Ge3As2P (C2/m) by r²SCAN+rVV10 => total magnetic moment per atom 0.0 Bohr magnetons per atom
ordered Mg0.5Cd0.5Te (P-4m2) by r²SCAN+rVV10 => total magnetic moment per atom 0.0 Bohr magnetons per atom
Fe3In3Sn4 (Im-3m) by DFT-r2SCAN => total magnetic moment per atom 0.0 Bohr magnetons per atom
LiCr2Mo3O12 (P21/c) by r²SCAN+U => total magnetic moment per atom 0.0 Bohr magnetons per atom
Li9Mn10O20 (P1) by r²SCAN+U => total magnetic moment per atom 0.0 Bohr magnetons per atom
Mn23B6 (Fm-3m) by DFT-r2SCAN (remark: the magnetic order is undecided) => total magnetic moment per atom 0.2 Bohr magnetons per atom
LaScGe (I4/mmm) by DFT-PBEsol => total magnetic moment per atom 0.0 Bohr magnetons per atom
Heusler Co2TiSn (Fm-3m) by DFT-r2SCAN => total magnetic moment per atom 0.5 Bohr magnetons per atom; vs experiment: saturation moment per atom = 0.482 μB (L2_1)
Ba3CoO5 (I4/mcm) by r²SCAN+U => total magnetic moment per atom 0.0 Bohr magnetons per atom
InSb2Se3 (P-3m1) by r²SCAN+rVV10 => total magnetic moment per atom 0.0 Bohr magnetons per atom
scheelite-type potassium perruthenate by DFT-HSE06 => total magnetic moment per atom 0.0 Bohr magnetons per atom
WMn3B4 (Pm) by DFT-r2SCAN => total magnetic moment per atom 0.9 Bohr magnetons per atom
LiV(PO4)F (lithium vanadium fluorophosphate) (P-1) by HSE06+D3 (remark: the magnetic order is undecided) => total magnetic moment per atom 0.2 Bohr magnetons per atom
Ti2ZnAl (P4/mmm) by DFT-r2SCAN (remark: the magnetic order is undecided) => total magnetic moment per atom 0.5 Bohr magnetons per atom
V3Zn2N (P4132) by DFT-r2SCAN => total magnetic moment per atom 0.0 Bohr magnetons per atom
stannite Cu2HgSnSe4 (I-42m) by DFT-r2SCAN => total magnetic moment per atom 0.0 Bohr magnetons per atom